Calculated properties

r2SCAN predicts that Pd2Co7S8 [No. 160] has a cell volume per atom of 15.1 Å³ per atom.
r2SCAN predicts that V4Ag3O12 [No. 5] has a cell volume per atom of 14.5 Å³ per atom.
r²SCAN+rVV10 predicts that Ga2Ni3Sb4 [No. 164] has a cell volume per atom of 19.7 Å³ per atom.
r²SCAN+rVV10 gives MoNbGaO7 [No. 2] a cell volume per atom of 11.1 Å³ per atom.
r²SCAN+rVV10 gives Sn2ZnSb2 [No. 16] a cell volume per atom of 31.8 Å³ per atom.
r2SCAN predicts that Ga3Cr2Si [No. 99] has a cell volume per atom of 14.7 Å³ per atom.
r2SCAN gives Ti5Si2C3 [R-3m] a cell volume per atom of 12.3 Å³ per atom.
r2SCAN gives YMnB2 [Pnma] a cell volume per atom of 12.5 Å³ per atom.
r²SCAN+rVV10 gives Sn3HfO5 [No. 107] a cell volume per atom of 15.7 Å³ per atom.
r2SCAN predicts that V2Ba2Se5 [No. 2] has a cell volume per atom of 27.9 Å³ per atom.
r²SCAN+rVV10 predicts that BiLa2S5 [No. 11] has a cell volume per atom of 24.7 Å³ per atom.
r2SCAN gives YScO2(O2) [C2/m] (no spin) a cell volume per atom of 11.7 Å³ per atom.
r2SCAN predicts that U2TiC2 [P2/c] has a cell volume per atom of 13.9 Å³ per atom.
r2SCAN predicts that LaYAl2O6 [Imm2] has a cell volume per atom of 10.6 Å³ per atom.
r2SCAN predicts that MoNi2Si2 [C2/c] has a cell volume per atom of 12.2 Å³ per atom.
r2SCAN gives IrBaP [No. 198] a cell volume per atom of 22.9 Å³ per atom.